- Ag₄As₂Ca in R-3m, rhombohedral: r2SCAN meta-GGA lowest optical phonon at the zone centre (negative if imaginary) 47.79 cm⁻¹
- Li2BaSiS4 in I-42m: r2SCAN+D4 lowest optical phonon at the zone centre (negative if imaginary) 95.67 cm⁻¹, mean electronic relative permittivity 4.302, long-wavelength refractive index (mean over directions) 2.074, birefringence (extraordinary less ordinary index) 0.016